{"formula": "initially bare In0.5Ga0.5As(110), after adsorbing 11.0 Cl per nm²", "case": "1.46 nm² cell", "xc": "HSE06//r²SCAN+rVV10", "remark": "a rebuilt layer, which a real surface needn't reach; r2SCAN+rVV10 missed its lab check on level shifts; the alloy is an ordered stand-in", "highest occupied level of the slab (relative to vacuum) [eV]": -7.27, "lowest unoccupied level of the slab (relative to vacuum) [eV]": -5.74}
{"formula": "monolayer MoS2 with one in 16 top-layer S atoms missing", "case": "etch step ClF3(g) → ClF2 (near the surface, with no covalent bond to it) + F (on 3 Mo), where the ClF2 is held as an anion (ClF3 breaking its Cl-F bond), 1.40 nm² surface cell", "xc": "r²SCAN+rVV10", "remark": "its k-points omit Γ, so the gap may be too wide", "highest occupied level of the slab (before the step, relative to vacuum) [eV]": -6.07, "lowest unoccupied level of the slab (before the step, relative to vacuum) [eV]": -4.85}
{"formula": "Si(100)-(2×1):F with one F per dimer atom", "case": "etch step F(g) → F (on the site's neighbour Si), with the surface's Si-Si parted (the first reaction of F• near the Si-Si back bond of (*Ge)(*Si)(*SiF)SiF; Ge in place of one of the site's Si neighbours), 1.18 nm² surface cell", "xc": "r²SCAN+rVV10", "remark": "its k-points omit Γ, so the gap may be too wide", "highest occupied level of the slab (before the step, relative to vacuum) [eV]": -6.74, "lowest unoccupied level of the slab (before the step, relative to vacuum) [eV]": -5.31}
{"formula": "4H-SiC(0001), with one H on each top Si atom", "case": "etch step (*C)Si(OH)3 + H2O(g) → *CH + Si(OH)4(g) (H2O breaking the last Si-C back bond; once the site has reacted with 2 H2O), 0.98 nm² cell", "xc": "r²SCAN+rVV10", "remark": "on the hexagonally stacked one of this polytype's two terraces", "highest occupied level of the slab (before the step, relative to vacuum) [eV]": -5.64, "lowest unoccupied level of the slab (before the step, relative to vacuum) [eV]": -2.83, "change in the cell's outward dipole (at the transition state, from the surface before the step) [e Å]": 0.00}
{"formula": "α-cristobalite SiO2(101) with a single-silanol density of 4.9 nm⁻²", "case": "reaction Zr-O-H* + LaCp3 → Zr-O-La(C5H5)2* + CpH (next cycle's ligand exchange; following O-H* + ZrCl4 → O-ZrCl3* + HCl and then O-ZrCl3* + H2O → O-ZrCl2(OH)* + HCl and then O-ZrCl2(OH)* + H2O → O-ZrCl(OH)2* + HCl and then O-ZrCl(OH)2* + H2O → O-Zr(OH)3* + HCl; the grafted Zr is bonded to one O and one OH of the surface), 1.63 nm² supercell", "xc": "r²SCAN+rVV10", "highest occupied level of the slab (before the step, relative to vacuum) [eV]": -7.67, "lowest unoccupied level of the slab (before the step, relative to vacuum) [eV]": -1.26, "change in the cell's outward dipole (at the transition state, from the surface before the step) [e Å]": -0.07}
{"formula": "amorphous HfO2 with 6.7 OH per nm²", "case": "reaction O-ZrCl3* + H2O → O-ZrCl2(OH)* + HCl (co-reactant's ligand exchange; following O-H* + ZrCl4 → O-ZrCl3* + HCl; the grafted Zr is bonded to one O and one OH of the surface), 1.19 nm² cell", "xc": "r²SCAN+rVV10", "remark": "one patch of a glass that a learned potential made", "highest occupied level of the slab (before the step, relative to vacuum) [eV]": -6.94, "lowest unoccupied level of the slab (before the step, relative to vacuum) [eV]": -2.98, "highest occupied level of the slab (after the step, with any gaseous product gone, relative to vacuum) [eV]": -6.11, "lowest unoccupied level of the slab (after the step, with any gaseous product gone, relative to vacuum) [eV]": -1.83}
{"formula": "hydroxylated monoclinic ZrO2(001) (7.5 nm⁻² bridging OH)", "case": "etch step *Zr + *OH + HI(g) → *Zr-I + H2O(g) (HI turning OH into H2O), 1.07 nm² surface cell", "xc": "r²SCAN+rVV10", "highest occupied level of the slab (before the step, relative to vacuum) [eV]": -7.10, "lowest unoccupied level of the slab (before the step, relative to vacuum) [eV]": -2.71, "change in the cell's outward dipole (at the transition state, from the surface before the step) [e Å]": -0.13}
{"formula": "hydrogen-covered (11-20) surface of 4H-SiC", "case": "neutral O atom on C's site, 1.07 nm² supercell", "xc": "r²SCAN+rVV10", "remark": "includes a rearrangement of the surface; its k-points omit Γ, so the gap may be too wide", "highest occupied level of the slab (with O in the top atomic layer, relative to vacuum) [eV]": -5.25, "lowest unoccupied level of the slab (with O in the top atomic layer, relative to vacuum) [eV]": -1.84, "highest occupied level of the slab (with O in the second atomic layer, relative to vacuum) [eV]": -4.91, "lowest unoccupied level of the slab (with O in the second atomic layer, relative to vacuum) [eV]": -2.06}